| compound | method | remark | energy change of the surface reaction, each species adsorbed on its own [eV] |
|---|---|---|---|
| direct dissociation of CN* to adsorbed C and adsorbed N over Rh(111) | optB88-vdW//rev-vdW-DF2 | not checked against measurements | -0.36 |